Simulation summary

solid Mo(iPr-amd)(C5Me5)(C3H9NSi) (C3H9NSi has SMILES C[Si](C)(C)[N-2]), molecular crystal, space group P21/c, 8 formula units per primitive cell / rev-vdW-DF2 / average Mo–N bond length: 2.018 Å / average Mo–C bond length: 2.370 Å / shortest H···H contact between neighboring molecules: 2.04 Å / shortest C···C contact between neighboring molecules: 3.29 Å / shortest intermolecular carbon–hydrogen contact distance: 2.75 Å